First-principles data

HSE06-D3(BJ)//r2SCAN+rVV10 with a ωB97M-V cluster correction predicts that the reaction Cl* + H* → HCl(g) (recombinative desorption) at two neighbouring rebonded atoms at a step's foot (Si-Cl and Si-H) on Cl-covered Si(001)-(2×1) with rebonded SB step edges, apart from the reacting sites (4.73 nm² cell) (remark: not checked against measurements) has a reaction energy (to the adsorbed products, before desorption) of 2.92 eV.